Computed values

## O vacancy with added H near the interface of monoclinic HfO2(001) on amorphous SiO2, 0.5 Å from interface 2 in m-HfO2
HISS results
remark: one site in one model; a metastable level in HSE06; the same calculation in HSE06 missed its lab check
trap level Et(+1/0) above EV of monoclinic HfO2: 5.19 eV
trap level Et(0/-1) above EV of monoclinic HfO2: 4.66 eV